Calculated properties

* LiB2CN [Pnma]: hybrid DFT (HSE06) computed band-gap energy 2.78 eV
* LiAgFeNbO5 [C2]: hybrid DFT (HSE06) computed band-gap energy 3.01 eV